Computed values

## Tl3InTeSe3 in Cm, No. 8, temperature: 600, bands: hse06, carriers: electrons, doping: 19
strained cells' stresses (r²SCAN+rVV10) results
longitudinal modulus, as AMSET was given it: 49 GPa

## cadmium arsenide (CdAs2) in I4122, No. 98, temperature: 900, bands: hse06, carriers: electrons, doping: 19
strained cells' stresses (r²SCAN+rVV10) results
longitudinal modulus, as AMSET was given it: 77 GPa

## MgTe9 in C2, temperature: 600, bands: hse06, carriers: holes, doping: 19
strained cells' stresses (r²SCAN+rVV10) results
longitudinal modulus, as AMSET was given it: 45 GPa

## IrSbAs in P21/c, No. 14, temperature: 600, bands: hse06, carriers: holes, doping: 19
strained cells' stresses (r²SCAN+rVV10) results
longitudinal modulus, as AMSET was given it: 287 GPa

## Zn2SbAs in P212121, No. 19, temperature: 600, bands: hse06, carriers: electrons, doping: 19
strained cells' stresses (r²SCAN+rVV10) results
longitudinal modulus, as AMSET was given it: 116 GPa

## lutetium scandium gold antimonide (LuSc5Au6Sb8) in I-4, No. 82, temperature: 600, bands: hse06, carriers: electrons, doping: 19
strained cells' stresses (r²SCAN+rVV10) results
longitudinal modulus, as AMSET was given it: 147 GPa

## Te5S in C2, No. 5, temperature: 300, bands: hse06, carriers: holes, doping: 19
strained cells' stresses (r²SCAN+rVV10) results
longitudinal modulus, as AMSET was given it: 42 GPa

## NaBaCdBi intermetallic in F-43m, No. 216, temperature: 300, bands: hse06, carriers: holes, doping: 19
strained cells' stresses (r²SCAN+rVV10) results
longitudinal modulus, as AMSET was given it: 41 GPa

## Sn2As3P in Cm, temperature: 900, bands: hse06, carriers: holes, doping: 19
strained cells' stresses (r²SCAN+rVV10) results
longitudinal modulus, as AMSET was given it: 64 GPa

## BaHgGeSe4 in Ama2, No. 40
strained cells' stresses (r²SCAN+rVV10) results
longitudinal modulus, as AMSET was given it: 53 GPa

## AgScSe2 in R3m, temperature: 300, bands: hse06, carriers: holes, doping: 19
strained cells' stresses (r²SCAN) results
longitudinal modulus, as AMSET was given it: 87 GPa